Calculated properties

crystal & space group & theory & remark & mixing energy relative to Ti and Nb in the P6/mmm structure [meV per atom] \\
\hline
hexagonal Nb$_{2}$Ti & P6$_{3}$/mmc & DFT (PBEsol) & doubtful: the cell and its end members may not have kept one structure & 0.250 \\
hexagonal Nb$_{5}$Ti & P-6m2 & HSE06 hybrid DFT & doubtful: the cell and its end members may not have kept one structure & 20.07 \\
hexagonal NbTi$_{5}$ & P6/mmm & DFT-LDA & doubtful: the cell and its end members may not have kept one structure & 21.27 \\